Simulation summary

- α-cristobalite SiO2(101) with a single-silanol density of 4.9 × 10^14 cm⁻², etch step (*O)3Si(OH) + HF(g) + NH3(g) → (*O)3SiF + H2O(g) + NH3(g) (HF replacing OH, with NH3 as the proton's relay), simulation cell with a 1.63 nm² cross-section parallel to the surface: HSE06-D3(BJ)//r²SCAN+rVV10 (remark: not checked against measurements; a proton is already shared or passed in the adsorbed state; other bonds change too) co-adsorption energy of both molecules before reaction (negative if bound) -1.76 eV
- Ge(100)-(2×1) with 0.5 ML SH and 0.5 ML H, one of each per dimer, every SH on the same side of the dimer row, reaction S-H* + AlMe3 → S-AlMe2* + CH4 (first ligand exchange), cell cross-section 1.28 nm² parallel to the surface: r²SCAN+rVV10 length of the new Al-S bond in the product 2.27 Å
- B3 AlAs, complex of an O atom occupying an As lattice site and an Al monovacancy, charge -2, atom: O with 3 Al at 1.91 Å, part of the defect: HSE06 ΔSCF on r²SCAN geometries (remark: such values missed their lab check; one k-point can split like atoms by about 0.3 eV) core-level O 1s binding-energy shift (relative to O on As's site at charge +1) -0.82 eV
- gas-phase ion-pair formation e⁻ + Co(CO)(NO)(NMe3) → Co(CO)(NO)⁻ + NMe3⁺ + e⁻: PBE0-D3(BJ)//ωB97X-D3(BJ) (remark: not checked against measurements) thermochemical threshold energy at 0 K 7.28 eV
- monoclinic HfO2 in P21/c, complex of a Ba atom occupying a Hf lattice site and a Nb atom occupying a Hf lattice site, energetically preferred configuration in each charge state: HSE06 (remark: the supercell may bias an open shell's anisotropy; not checked against measurements) transition level above the valence band top at a hydrostatic volume change of -1.5% (-1/-2) 4.293 eV, transition level above the valence band top at a hydrostatic volume change of +1.5% (-1/-2) 4.248 eV, transition level above the valence band top at +2% biaxial strain in the (001) plane (-1/-2) 4.163 eV, transition level above the valence band top at -1% strain under uniaxial stress along [100] (-1/-2) 4.303 eV, transition level above the valence band top at +1% strain under uniaxial stress along [100] (-1/-2) 4.222 eV
- GaAs(110) surface carrying 17.7 adsorbed oxygen atoms per nm², with no adsorbates beforehand, reaction O(g) → O(surface), simulation cell with a 1.35 nm² cross-section parallel to the surface: RPBE//r²SCAN+rVV10 (remark: r2SCAN+rVV10 missed its lab check on metals; a rebuilt layer, which a real surface needn't reach) mean reaction energy (from zero up to this coverage) -4.87 eV
- bare Cu(111), Si atom (in H3OSi; bonded to 2 H and O, and to 3 Cu of the surface) of reacted SiH3(OH) (split into H3OSi (on Cu) and H (on Cu)), coverage 1.14 per nm²: r²SCAN on r²SCAN+rVV10 geometries (remark: other products may be lower) Bader charge of Si (ground state) 2.01 e, Bader charge of Si (with the core hole, counting its charge) 1.28 e, adsorbate's gain of Bader electrons with the core hole (which overstates the charge transfer) 0.98
- TaN in P-62m, ε-phase, tensile loading axis [10-10], lateral and shear stresses relaxed: r²SCAN transverse strain (perpendicular to the load and to [-12-10], at 1% tensile strain) -0.2 %, transverse strain (perpendicular to the load and to [-12-10], at 2.5% tensile strain) -0.4 %, transverse strain (perpendicular to the load and to [-12-10], at 5% tensile strain) -0.7 %, transverse strain (perpendicular to the load and to [-12-10], at 7.5% tensile strain) -1.0 %, transverse strain (perpendicular to the load and to [-12-10], at 10% tensile strain) -1.3 %, transverse strain (perpendicular to the load and to [-12-10], at 12.5% tensile strain) -1.4 %
- Co atom inserted into amorphous Al2SiO5, charge state +2, EF at midgap, averaged over the lowest-energy site of each cell: r²SCAN (remark: not checked against measurements; a learned potential made the glass) solution energy (against bulk Co) 1.57 eV, solution energy (against a free Co atom) -3.06 eV
- α-GaN, complex of a Li atom occupying a Ga lattice site and a Sn atom occupying a Ga lattice site, energetically preferred configuration in each charge state: HSE06 (remark: not checked against measurements) lowest principal value of the elastic dipole (positive if it expands the crystal) (charge -1, Fermi level at the valence band top) 7.5 eV, middle principal value of the elastic dipole (positive if it expands the crystal) (charge -1, Fermi level at the valence band top) 8.6 eV, highest principal value of the elastic dipole (positive if it expands the crystal) (charge -1, Fermi level at the valence band top) 9.1 eV
- aqueous conversion of [Ni(C10H13N2O8)]⁻ (distorted octahedral, triplet, ligand bound by 2 amine N and 4 carboxyl O, protonated at carboxyl O) to [Ni(C10H13N2O8)(H2O)]⁻ (octahedral, triplet, ligand bound by 2 amine N and 3 carboxyl O, protonated at carboxyl O), balanced by liquid water; ligand, in any protonation state: ethylenediaminetetraacetate: r²SCAN-D4/SMD//B3LYP-D4 with no outer waters (remark: not checked against measurements) standard Gibbs energy change at 25 °C 3.0 kJ/mol
- diffusion of subsurface Si toward the Al-terminated Al3Ta(110) surface, silicon at 1.4 atoms/nm², subsurface-to-surface, from the lowest-energy site 2.15–5 Å deep to the lowest-energy surface site: BEEF-vdW on rescaled rev-vdW-DF2 geometries (remark: not checked against measurements; metastable, as a structure with a displaced host atom lies over 1 eV lower; the saddle leads to a state with a displaced host atom; not the effective barrier, as the route passes a lower minimum that would trap the atom) energy of the saddle point relative to the starting site (without zero-point energy) 0.44 eV